First-principles data

| formula | symmetry | case | functional | remark | γ_surf [J/m²] | experiment |
|---|---|---|---|---|---|---|
| beta-Ge3N4 | P63/m | (0001) surface, 7.7 Å film | PET-OMAD-S (machine-learned potential) | - | 2.10 | - |
| monoclinic CdHg2Zn2Te5 | Cm | (010) facet, 8.8 Å thick layer | PBE | doubtful: it includes the strain energy of another functional's geometry | 0.21 | - |
| tetragonal TiBrCl | P4/nmm | (100) facet, 11.0 Å thick layer | WC | doubtful: it includes the strain energy of another functional's geometry | 0.16 | - |
| monoclinic PbZnS2 | Cm | (010) facet, 3.7 Å thick layer | LDA | doubtful: it includes the strain energy of another functional's geometry | 0.18 | - |
| ZnTeO4 | Pnma | (100) surface, 14.6 Å film | revPBE | doubtful: it includes the strain energy of another functional's geometry | 0.95 | - |
| hexagonal close-packed Ni | - | (10-10) facet, 4.2 Å thick layer | PBEsol | - | 2.34 | Ni (Fm-3m): mean surface energy 1.86 J/m² |
| Pb2SSe | P4/mmm | (110) surface, 6.0 Å film | PBEsol | - | 0.18 | - |
| rhombohedral In4GaP5 | R3m | (11-20) facet, 6.1 Å thick layer | PBEsol | - | 0.73 | - |
| rutile MoO2 | P42/mnm | (001) surface, 8.0 Å film | PBEsol | doubtful: it includes the strain energy of another functional's geometry | 1.13 | - |
| Al5P2As2Sb | Imm2 | (010) surface, 6.0 Å film | PBEsol | - | 0.85 | - |
| rhombohedral Ag2Cu2Al | R3m | (11-20) facet, 8.4 Å thick layer | EAM (force field) | - | 1.24 | - |
| tetragonal LaIrSi3 | I4mm | (100) facet, 6.4 Å thick layer | PBE | - | 1.22 | - |
| orthorhombic ScGe | Cmcm | (010) facet, 10.1 Å thick layer | PET-OMAD-S (machine-learned potential) | - | 1.06 | - |
| monoclinic CaMgO4 | P21/c | (001) facet, 10.3 Å thick layer | LDA | doubtful: it includes the strain energy of another functional's geometry | 0.85 | - |
| marcasite FeTe2 | Pnnm | (110) surface, 11.9 Å film | MACE-MPA-0 (machine-learned potential) | - | 0.50 | - |
| hexagonal VMoN2 | P63/mmc | (10-10) facet, 7.3 Å thick layer | r2SCAN | doubtful: it includes the strain energy of another functional's geometry | 2.78 | - |
| ScAlN2 | R-3m | (11-20) surface, 9.1 Å film | LDA | doubtful: it includes the strain energy of another functional's geometry | 3.02 | - |
| rock-salt CdS | Fm-3m | (110) surface, 17.2 Å film | PET-OMAD-S (machine-learned potential) | - | 0.72 | - |
| tetragonal CaMnSi | P4/nmm | (100) facet, 5.8 Å thick layer | MACE-MPA-0 (machine-learned potential) | - | 1.05 | - |
| B27 TiSi | - | (100) facet, 9.8 Å thick layer | PET-OMAD-S (machine-learned potential) | - | 2.49 | - |
| wurtzite HgTe | P63mc | (10-10) facet, 4.0 Å thick layer | PBEsol | - | 0.15 | - |
| LiFeAs | P4/nmm | (100) surface, 9.3 Å film | r2SCAN+rVV10 | doubtful: it includes the strain energy of another functional's geometry | 1.68 | - |
| hexagonal Ge3C | P-6m2 | (11-20) facet, 9.0 Å thick layer | r2SCAN | doubtful: it includes the strain energy of another functional's geometry | -0.05 | - |
| tetragonal SrZnPF | P4/nmm | (100) facet, 4.0 Å thick layer | PET-OMat-S (machine-learned potential) | - | 0.59 | - |
| Ga3AlAs4 | Cm | (010) surface, 6.1 Å film | SCAN | doubtful: it includes the strain energy of another functional's geometry | 0.71 | - |
| hexagonal MoAl5 | P6322 | (10-10) facet, 4.3 Å thick layer | r2SCAN+rVV10 | doubtful: it includes the strain energy of another functional's geometry | 2.15 | - |
| Al2CS | R-3m | (11-20) surface, 4.8 Å film | rev-vdW-DF2 | - | 1.86 | - |
| Ta3Ga2 | P4/mbm | (100) surface, 10.3 Å film | PBE | doubtful: it includes the strain energy of another functional's geometry | 2.60 | - |
| rock-salt SnTe | Fm-3m | (001) surface, 15.7 Å film | PBE | doubtful: it includes the strain energy of another functional's geometry | 0.16 | - |
| trigonal In3AsSb2 | P3m1 | (11-20) facet, 4.5 Å thick layer | PET-MAD-S 1.6 (machine-learned potential) | - | 0.41 | - |
| ThCr2Si2-type BaZn2P2 | - | (101) facet, 11.4 Å thick layer | PET-MAD-S 1.6 (machine-learned potential) | - | 0.74 | - |
| orthorhombic Nb2MoN3 | Cmcm | (100) facet, 4.4 Å thick layer | r2SCAN+D3(BJ)-ATM | doubtful: it includes the strain energy of another functional's geometry | 3.04 | - |